Computed values

With r²SCAN+rVV10, we obtain for the ligand transfer O* + SiF4 → O-SiF3* + F*, which hands F to a top Zn atom (originally bonded to 3 O) on clean (10-10)-oriented slab of wurtzite ZnO (1.34 nm² cell) (remark: not checked against measurements; a higher saddle may lie on the way; the saddle covers only a later part of the step; the saddle covers only part of the step) a reverse barrier of 0.02 eV.
With HSE, we obtain for the F-La pair (F(O)–La(Hf)) in HZO [Pc, No. 7] (polar orthorhombic phase, Hf and Zr in alternate (001) planes, charge +1, spin 1/2, on the O site with 1 Hf and 2 Zr at a mean 2.11 Å, about C1 symmetry, nucleus: O with 1 O at 2.07 Å, 2 Hf at 2.20 to 2.25 Å and 2 Zr at 2.21 to 2.35 Å, 2.07 Å from the atom with the most spin) (remark: a lower, rearranged state exists) an isotropic ¹⁷O hyperfine coupling a of -72.5 MHz, an axial ¹⁷O hyperfine coupling b (A∥ = a + 2b) of -66.9 MHz, a quadrupole coupling eQVzz/h of ¹⁷O of -6.44 MHz, a field-gradient asymmetry η of 0.27, a net spin on the atom (in its Voronoi cell) of 0.408 electrons and a net s spin on the atom (in its PAW sphere) of 0.012 electrons.
With r²SCAN+rVV10, we obtain for polar orthorhombic (Pca21) Hf0.5Zr0.5O2 with Gd on 6.25% of the cation sites and compensating vacancies on 1.56% of the O sites ((001) film at +2% biaxial strain, one quasi-random Hf15Zr15Gd2O63 cell, uniform polarization reversal through the tetragonal structure) (remark: not checked against measurements; the tetragonal structure is no minimum here, so the path may pass by others) a switching barrier of 46.5 meV per formula unit, an energy of the reversed state relative to the start, with the dopants left in place of 19.3 meV per formula unit and a spontaneous polarization (half the charge switched along c) of 41.6 μC/cm².
Calculations on tungsten disilicide [I4/mmm, No. 139] (C11b structure, in tension along [111], other stresses relaxed) with r²SCAN yield a lowest phonon frequency (over a small supercell's wavevectors without the translations, negative if imaginary, at 10% tensile strain) of 1.61 THz.
Calculations on an isolated Co adatom on Ta(110) with 25% Ga in the top layer with r²SCAN+rVV10 (remark: the added element's arrangement is assumed) yield an energy change on exchange with a surface atom of -0.428 eV.
Calculations on the adsorbed product of the step O-SiHCl2* + O3 → O-SiCl2(OOOH)* (earlier: SiHCl3 binds at O-H and loses Cl as HCl) on α-cristobalite SiO2(101) with 4.9 single silanols per nm² (coverage 0.61 per nm²) with r²SCAN on r²SCAN+rVV10 geometries (remark: the product may have lower forms) yield a shift of the vacuum level by the adsorbate (relative to the adsorbate-free surface) of 0.21 eV.
Calculations on an unsupported w-GaN(0001) film (P6_3mc, 7 cation layers) (2×2 cell, with 3 × (OH⁻ added on the positive face and H⁺ added on the negative face), doped with 1 In for Ga per 35 Å² cell, dopants in the middle layers) with one-shot HSE06 on r²SCAN+rVV10 orbitals and geometries (remark: not checked against measurements; sensitive to the arrangement of H; the k-mesh can miss a band edge) yield an ionisation energy (polarization's positive face) of 5.63 eV, an ionisation energy (polarization's negative face) of 4.78 eV, an electron affinity (polarization's positive face) of 2.65 eV, an electron affinity (polarization's negative face) of 1.81 eV and a calculated band gap (counting any surface states) of 2.97 eV.
With HSE, we obtain for the Si-vacancy pair (Si(La)–V(La)) in A-lanthanum oxide (charge -1, spin 1/2, about C1 symmetry, nucleus: Si with 4 O at 1.63 to 1.68 Å and 1 La at 3.25 Å, part of the defect, 3.85 Å from the atom with the most spin) (remark: this charge is never the stable one; the isotropic part lacks core polarization) an isotropic ²⁹Si hyperfine coupling a of 0.23 MHz and an axial ²⁹Si hyperfine coupling b (A∥ = a + 2b) of -0.24 MHz.
With r²SCAN+rVV10, we obtain for single Hf atom on freestanding monolayer 1H-MoSe2 with an O_Se substitutional defect in the upper face (remark: this method missed its lab check; the highest hop lies on one face, not in the crossing) an energy relative to the free atom (at the transition state for passing through) of -2.60 eV, an energy relative to bulk Hf (at the transition state for passing through) of 4.09 eV and an energy relative to an adatom on the pristine sheet (at the transition state for passing through) of -0.28 eV.
With r²SCAN+rVV10, we obtain for F/4H-SiC(11-20) at 18.6 F per nm², starting from the bare surface (1.07 nm² cell) (remark: a rebuilt layer, which a real surface needn't reach) a mean Bader charge before the modification (surface Si bonded to 1 F of the added atoms) of 2.85 e, a mean Bader charge after the modification (surface Si bonded to 1 F of the added atoms) of 3.02 e, a mean length of the intact back bonds to C before the modification (surface Si bonded to 1 F of the added atoms) of 1.858 Å and a mean length of the intact back bonds to C after the modification (surface Si bonded to 1 F of the added atoms) of 1.874 Å.
With TASK, we obtain for substitutional nitrogen (N_O) near the interface in an amorphous SiO2-on-InGaZnO4 stack, both layers amorphous (1.3 Å into the amorphous InGaZnO4 from interface 1, at a site bonded to 1 Ga + 2 In) (remark: one site in one model; shallow levels aren't counted; includes a wider rearrangement of the stack; a lower state of another sort isn't counted; a more oxidized form may be more stable) a stable charge with the Fermi level at the VBM of amorphous InGaZnO4 of 5 e and a stable charge with the Fermi level at the CBM of amorphous InGaZnO4 of -1 e.
Calculations on gaseous CClBrI (name: bromochloroiodomethyl radical) with binary-encounter-Bethe (BEB) theory on G0W0 levels//ωB97X-D3(BJ) (remark: not checked against measurements) yield a total electron-impact ionization cross section at 70 eV of 14.9 Å², a total electron-impact ionization cross section at 100 eV of 13.9 Å², a total electron-impact ionization cross section at 200 eV of 10.4 Å², a total electron-impact ionization cross section at 500 eV of 5.81 Å² and a total electron-impact ionization cross section at 1000 eV of 3.45 Å².
With LAK on r²SCAN geometries, we obtain for an O atom (neighbours In at 2.02 Å (which has 5 O), In at 2.05 Å (5 O), In at 2.19 Å (6 O); 2.14 Å from the defect) at an O vacancy (charge +2; the missing O was bonded to 4 In; nearest metals In at 2.3 Å, In at 2.3 Å, In at 2.5 Å, In at 2.7 Å and Ga at 3.8 Å) in a-InGaO (In:Ga = 2:1) (remark: such values missed their lab check; a learned potential made the glass) a quadrupole coupling C_Q of ¹⁷O of 5.73 MHz and a field-gradient asymmetry η of 0.52.
Calculations on the reaction AlH(CH3)2* → Al(CH3)2* + H* on Al/Ir-terminated IrAl(110) precovered with 3.9 Al per nm² (1.02 nm² cell) with r²SCAN+rVV10//rev-vdW-DF2 (remark: the same calculation in rev-vdW-DF2 missed its lab check on clean surfaces' barriers; the clean surface was searched harder than the layer; no saddle was found on the path; the clean surface's value is doubtful) yield an energy of the proposed path's top less that on the clean surface, both relative to the gas of 1.20 eV.
With ωB97M-V//r²SCAN+rVV10, we obtain for the etch step (*Cl)(*PCl)InCl2 → the surface without it + InCl3(g) (InCl3 leaving; once the site has reacted with 3 Cl2) on bare InP(110) (1.47 nm² cell) (remark: not checked against measurements; it's only for a move to another site) a reaction energy (to the adsorbed products, before desorption) of 0.00 eV.
With PBEsol with a finer k-mesh on r²SCAN+rVV10 geometries, we obtain for (001)-oriented polar orthorhombic Hf0.5Zr0.5O2 (space group Pca2_1) between short-circuited titanium-terminated TiN(111) electrodes (8 cation planes thick, ordered alloy, rock-salt TiN strained to fit the film, abrupt single-domain model, polarization counted from cubic fluorite, with 1/2 H added for each outermost cation at its top interface, at the top electrode) (remark: the same calculation in r2SCAN+rVV10 missed its lab check; includes any change in the interface's bonding) a change in the electron barrier on polarization switching (pointing away from the electrode minus toward it) of -0.43 eV.
With PBEsol on HSE06 geometries, we obtain for the Al-F pair (Al(Ti)–F(O)) in rutile titanium dioxide (charge +1, spin 1/2, about C1 symmetry, nucleus: O with 2 Ti at 1.90 to 1.99 Å and 1 Al at 1.92 Å, 2.67 Å from the atom with the most spin) an isotropic ¹⁷O hyperfine coupling a of -2.69 MHz, an axial ¹⁷O hyperfine coupling b (A∥ = a + 2b) of -5.53 MHz and a net spin on the atom (in its Voronoi cell) of 0.034 electrons.
With rev-vdW-DF2, we obtain for SiHI2 on Si-terminated NiSi2(111) with 1.7 preadsorbed PF3 per nm² (1.15 nm² cell) (remark: an adsorbed state may be short-lived) a net Bader charge on the adsorbate of -0.18 e, a work function change on adsorption of 0.26 eV and a highest harmonic wavenumber of the adsorbate of 2104 cm-1.
With r²SCAN+rVV10, we obtain for the band of the bend of OH bonded to two Al (mixed with the Al-O stretch of O bonded to two Al and Zn; the 3rd highest in wavenumber of 4 such; 4 modes per cell) at the reacting site after the step O-SiMe3* + ZnEt2 → O-ZnEt* + SiMe3Et (earlier: SiMe3(NMe2) binds at O-H and loses NMe2 as HNMe2) on hydroxylated alpha-Al2O3 (0001) carrying 15.3 × 10¹⁴ bridging OH/cm² (1.4 nm² cell) (remark: such values missed their lab check in r2SCAN+rVV10; the product may have lower forms; less sure, as it couples to atoms that were held) a harmonic wavenumber (intensity-weighted mean) of 811 cm-1 and a harmonic wavenumber with D in place of H of 713 cm-1.
Calculations on an atomic H adsorbate on the (111)-oriented surface of aluminum [Fm-3m, No. 225] (unreconstructed, with the B step (close-packed, with a triangular microfacet), on the vicinal (332) surface with terraces 13.1 Å wide, one H per 8.5 Å of step, with H at the step, in an hcp hollow, bonded to 1 Al of the step's edge and 2 Al of the terrace) with GGA-PBEsol yield a height above the unrelaxed step edge of 1.07 Å, an offset from the unrelaxed step edge towards the lower terrace of -1.74 Å and a shortest H-Al distance of 1.93 Å.
With r²SCAN+rVV10, we obtain for the band of the Si-C stretch of CH3 bonded to Si (mixed with the wag of SiH2 bonded to C and Ge; one mode per cell) at the reacting site after the step SiH3CH3(g) → SiH2CH3* + H* (at the two atoms of one dimer (bare Ge and bare Ge)) on otherwise H-covered Si(001)-2×1 (2.4 nm² cell) (remark: the product may have lower forms) a share of the named motion in the band of 73 %.
With r²SCAN, we obtain for a Ga atom (neighbours O at 1.80, 1.80 and 1.81 Å; H at 1.67 Å; nearest metal Ga at 3.05 Å; 1.67 Å from the defect) at an O vacancy holding two H (charge 0; as two H on metals; the missing O was bonded to 2 Ga and 1 Zn; nearest metals Ga at 1.8 Å, Ga at 1.9 Å, Zn at 2.5 Å, Ga at 2.6 Å and Zn at 3.2 Å) in amorphous In-Ga-Zn oxide (In:Ga:Zn = 1:3:6) (remark: such values missed their lab check; a learned potential made the glass) a quadrupole coupling C_Q of ⁷¹Ga of 15.8 MHz and a field-gradient asymmetry η of 0.48.
With DD-PBE0 on r²SCAN geometries, we obtain for an extra Ni atom in amorphous Zn2SiO4 (charge +2, Fermi level at mid-gap, mean over cells' lowest sites) (remark: not checked against measurements; a learned potential made the glass) a solution energy (against a free Ni atom) of -5.07 eV.
With rev-vdW-DF2, we obtain for the reaction SiH4* → SiH3* + H* on Si-terminated PtSi(011) (axes b < a < c) precovered with 15.8 Si per nm² (1.58 nm² cell) (remark: this method missed its lab check on clean surfaces' barriers; the surface itself rearranges; the layer rearranges into a lower form than its reference; an adsorbed state may be short-lived; the search may have missed a lower arrangement of the layer) a reverse activation barrier from the separately adsorbed products of 1.81 eV.